DFT results

Q: What does DFT (PBE) give for Co<sub>3</sub>SeSi<sub>2</sub>S [R3m]?
A: The density of states within about 0.2 eV of the Fermi energy is 0.540 states/eV per atom, the spin polarisation in the vicinity of the Fermi level is 23.90 % and the maximum atom-resolved spin moment is 0.250 μB.